Computed values

formula & space group & system & theory & remark & result \\
\hline
amorphous SiO2 with 4.1 OH per nm² & - & band of the C-C stretch of CH bonded to two C and Hf (2 modes per cell) at the reacting site after the step O-H* + (O)2Hf(C5H5)(NMe2)* → (O)3Hf(C5H5)* + HNMe2 (earlier: HfCp(NMe2)3 binds at O-H and loses NMe2 as HNMe2, then the grafted group loses NMe2 as HNMe2 to another O-H), 1.5 nm² cell & r²SCAN+rVV10 & such values missed their lab check in r2SCAN+rVV10; one small patch, and a learned potential made the glass; the product may have lower forms & harmonic wavenumber (intensity-weighted mean) 1392 cm-1; harmonic wavenumber with D in place of H 1364 cm-1 \\
a-In2O3 & - & O atom (bonded to 4 In; 3.92 Å from the defect) at an O vacancy holding one H (charge -1; as H on metal; the missing O was bonded to 4 In; nearest metals In at 1.9 Å, In at 2.2 Å, In at 2.4 Å, In at 2.4 Å and In at 3.4 Å) & r2SCAN & not checked against measurements; a learned potential made the glass; it may ionize in a larger cell; metals trap two of the electrons, and in HSE06 such forms are almost never as stable as charge +1; includes a lasting rearrangement of the glass; without the cell's charged background, about 0.2 eV higher per unit of positive charge; with the core hole its sign may differ & initial-state O 1s binding-energy shift (relative to its element's mean in the defect-free film) -0.14 eV; initial-state O 1s binding-energy shift (relative to the same atom without the defect) 0.02 eV \\
elementary step CCHCHCHCHC* + O* → CCHCHCHCC* + OH* on Ir(100) & - & - & optB88-vdW//rev-vdW-DF2 & not checked against measurements & reaction energy (each species adsorbed separately) -0.35 eV \\
Al & Fm-3m & Ag migration by the vacancy mechanism, on Al's site, paired with a vacancy of Al & r2SCAN & this method missed its lab check on differences between solutes & activation energy of diffusion with equilibrium vacancies 1.40 eV; activation energy of diffusion at a fixed vacancy concentration 0.66 eV \\
H diffusion along the (20-21)[1-210] symmetric tilt grain boundary in hcp Ru & - & - & RPBE & the same calculation in r2SCAN missed its lab check & activation energy including any defect formation (along [1-210]) 0.08 eV; activation energy including any defect formation (along [10-1-4]) 0.81 eV; activation energy in the easiest direction minus the bulk's -0.41 eV; activation energy in the easiest direction minus the bulk's, plus the segregation energy -0.64 eV \\
aqueous cleavage of the Si-O bond of Si(OH)3-OSO2OH (a cluster model of SiO2 in sulfuric acid) by water (helped by NH3) & - & 3 further explicit waters, etchant at 1 mol/L, an alternative to the lowest path found, associative path & PBE0-D3(BJ)/SMD//B3LYP-D4 & this method missed its lab check & Gibbs energy barrier at 25 °C (largest rise from the reactants or any minimum reached first) 39.7 kJ/mol \\
aminated monoclinic HfO2(001), with 3.8 bridging NH2 and 3.8 bridging OH per nm² & - & surface Hf atom (bonded to 6 O, and to O of the adsorbate; 1.6 Å below the adsorbate-free surface's top heavy atom) beside reacted W(CO)6 (turned into C6H2NO6W (with NH2 from the slab, on Hf)), coverage 0.95 per nm² & r²SCAN ΔSCF on r²SCAN+rVV10 geometries & its lab check passed, but had no case like this; the surface is metastable, as it has a lower form; other products may be lower; less sure for a transition metal in a compound & core-level Hf 4f7/2 binding-energy shift (relative to the substrate's own line) 0.03 eV; initial-state part of the Hf 4f7/2 shift (relative to the substrate's own line) -0.03 eV; final-state (screening) part of the Hf 4f7/2 shift (relative to the substrate's own line) 0.06 eV \\
the reaction Cu(P(CH3)3)(acac)* → Cu(CH3C(O)CHC(CH2)O)(P(CH3)3)* + H* on Al-terminated θ-CuAl2(001) precovered with 5.5 C2H5 per nm² & - & 1.83 nm² cell, acac: acetylacetonate & RPBE//rev-vdW-DF2 & the surface itself rearranges; the layer rearranges into a higher form than its reference, and a lower one may exist; it binds differently on the clean surface & energy of the transition state less that on the clean surface, both relative to the gas 4.69 eV \\
Pca21 Hf0.5Zr0.5O2 with Se replacing 1.56% of the anions & - & stress-free, one quasi-random Hf16Zr16O63Se cell, single domain, axis 1 the long one and 3 along the polarization as counted from fluorite & r2SCAN & not checked against measurements & elastic constant C11 364 GPa; elastic constant C22 387 GPa; elastic constant C33 378 GPa; elastic constant C23 127 GPa; elastic constant C13 106 GPa; elastic constant C12 140 GPa \\
tetragonal (P42/nmc) Hf0.5Zr0.5O2 with Al on 9.38% of the cation sites and V on 9.38% of the cation sites & - & stress-free, one quasi-random Hf13Zr13Al3V3O64 cell & PBEsol & the same calculation in r2SCAN+rVV10 missed its lab check; the tetragonal cell is distorted, and is tetragonal only on average & mean static permittivity (at fixed strain) 28.9; lowest principal static permittivity (at fixed strain) 19.5; middle principal static permittivity (at fixed strain) 28.4; highest principal static permittivity (at fixed strain) 38.9 \\
Ge self-diffusion along the Σ9 (221)[1-10] symmetric tilt grain boundary in diamond-cubic Ge & - & charge 0 & DD-PBE0 & not checked against measurements & migration barrier of the Ge vacancy (along [1-10]) 0.27 eV; migration barrier of the Ge self-interstitial (along [11-4]) 0.96 eV \\
wurtzite ZnO with Se on 4.17% of the anion sites & - & stress-free, Zn48O46Se2 cell, uniform polarization reversal through the layered hexagonal structure & LDA & the same calculation in r2SCAN+rVV10 missed its lab check; real films switch at far lower fields & intrinsic coercive field from the path's steepest slope (forward) 24.4 MV/cm; intrinsic coercive field from the path's steepest slope (backward) 23.8 MV/cm \\
a Si vacancy near the interface of ZrO2/SiO2 on Si(001) & - & 1.7 Å into the Si from interface 1, the upper (001) face of Si against SiO2, at a site bonded to 4 Si & HISS & one site in one model; includes a wider rearrangement of the stack; the same calculation in HSE06 missed its lab check & transition level above valence band of Si (0/-1) 0.84 eV \\
amorphous 1:3:6 indium-gallium-zinc oxide & - & O atom (bonded to 4 Zn; 3.64 Å from the defect) at an O vacancy holding one H (charge +1; as H on metal; the missing O was bonded to 1 Ga and 3 Zn; nearest metals Zn at 1.6 Å, Ga at 2.3 Å, Zn at 2.5 Å, Ga at 3.0 Å and Zn at 3.2 Å) & HSE06 on r²SCAN geometries & such values missed their lab check; a learned potential made the glass & quadrupole coupling C_Q of ¹⁷O 1.99 MHz \\
trimolybdenum silicide (Mo3Si) & Pm-3n & freestanding NW (wire axis ∥ [110], D = 0.64 nm), 15 atoms per repeat, as Mo11Si4 & r2SCAN & this method missed its lab check on elements' work functions; magnetic here, unlike the bulk, perhaps spuriously & work function 3.71 eV \\
Ni(111) bearing 1.2 terrace Br per nm² & - & etch step *NiBr + *Br → NiBr2(g) (the Ni is an adatom, and takes Br from the terrace), 0.83 nm² cell & rev-vdW-DF2//r²SCAN+rVV10 & not checked against measurements; the open-shell product is less sure & reaction energy (to the separated products) 3.21 eV; desorption energy of the gaseous product 3.36 eV \\
a Ge dangling bond (backed by two Si and one Ge) near the interface of SiO2 on relaxed Si0.5Ge0.5(001) & - & 0.5 Å into the Si0.5Ge0.5 from interface 2, total charge 0, reaction: Ge-H + H2O → Ge-OH + H2 & RPBE + transition-state theory with a kT/h prefactor & one path at one site in one model; not checked against measurements & log10 of the zero-point-corrected forward rate per second (at 125 °C) -11.7; log10 of the zero-point-corrected forward rate per second (at 400 °C) -1.4 \\
one F atom on suspended monolayer hexagonal BN with a tetravacancy of one B and its three bonded neighbours & - & - & r²SCAN+rVV10 & not checked against measurements; roughly relaxed, and needn't be a minimum or a saddle & energy relative to the free atom (held at the neck of the widest channel) -1.31 eV \\
W(110) (clean surface) & - & ordered monolayer of the sulfonic acid C18H38O3S (R-SO3H → RSO3* + ½ H2, R = octadecyl) & r²SCAN+rVV10 on rev-vdW-DF2 geometries & this kind of calculation missed its lab check & packing density with the lowest energy per molecule (out of 3.54, 4.04 and 4.72) 4.72 molecules/nm² \\
zinc-blende gallium arsenide & - & vacancy–H complex (V_Ga–H_i), net spin 1 μB at charge -1 and 0 μB at charge -2 & DD-r²SCAN & - & mass-weighted displacement ΔQ between the charge states (-1/-2) 2.28 amu^½ Å; largest displacement of an atom between the charge states (-1/-2) 0.10 Å \\
adsorbate-free rutile-type GeO2(110) & - & ordered monolayer of the alcohol C8H18O (R-OH → RO* + H*, R = octyl, H* on a surface anion), 3.74 molecules per nm², 2 per cell & optB88-vdW on rev-vdW-DF2 geometries & this kind of calculation missed its lab check; sensitive to the slab's thickness; such changes were mostly too negative; protons moved, so the layer isn't quite the equation's product & change in work function on coating (the step in the vacuum level, with no band bending) -2.32 eV \\
Cl on O's site in amorphous In-Zn oxide (In:Zn = 2:1) & - & - & HSE06 & a learned potential made the glass; not checked against measurements; some sites trap no further electrons; some of its traps are shallow in r2SCAN, and may ionise in a larger cell & standard deviation over sites of the transition level (+1/-1) 0.38 eV \\
TiAl3 & I4/mmm & D022 structure, in shear on (001) along [110], other stresses relaxed & PBEsol & - & true shear stress (at 1.4% shear strain) 1.38 GPa; true shear stress (at 3.5% shear strain) 3.43 GPa; true shear stress (at 7% shear strain) 6.75 GPa; true shear stress (at 10.5% shear strain) 9.69 GPa; true shear stress (at 14% shear strain) 12.1 GPa; true shear stress (at 17.5% shear strain) 14.1 GPa \\
Se vacancy with added NH near the interface of amorphous HfO2 on monolayer WSe2 & - & 1.6 Å into the monolayer WSe2 from interface 1 & HSE06+D3(BJ) & one site in one model; the passivant doesn't stay bonded at the defect; not checked against measurements & binding energy (positive if bound) relative to a free NH radical (charge -2 before and after) 6.08 eV; binding energy (positive if bound) relative to a free NH radical (Fermi level at the CBM of monolayer WSe2) 6.08 eV \\